First-principles data

crystal & system & functional & remark & E_seg relative to a substitutional site in bulk Cu (negative if bound) [eV] \\
\hline
Si at the Σ3 (112)[1-10] symmetric tilt grain boundary in fcc Cu & substituting for Cu 2.5 Å from the boundary plane, one solute atom per 0.63 nm² & r2SCAN & this method missed its lab check & -0.03 \\